Calculated properties

InGaZnO4 in the amorphous phase, Zn atom (bonded to 4 O; 3.78 Å from the defect) at an O vacancy (charge +2; the missing O was bonded to 1 Ga and 3 Zn; nearest metals Zn at 2.1 Å, Zn at 2.6 Å, Zn at 2.7 Å, Ga at 2.9 Å and In at 3.5 Å); HSE06 on r2SCAN geometries (remark: such values missed their lab check; a learned potential made the glass); nuclear quadrupole coupling constant C_Q of ⁶⁷Zn 31.1 MHz